Within PBEsol, Cs4SeSO6 (P3m1, trigonal) is found to have a mixing enthalpy with respect to P-3m1 Cs2SO3 and P-3m1 Cs2SeO3 of 0.963 meV per atom.